Simulation summary

* CaRh<sub>6</sub>As<sub>4</sub> in P-6m2: isotropic Eliashberg theory in PBEsol superconducting critical temperature T<sub>c</sub> from the isotropic Eliashberg equations 0.6 K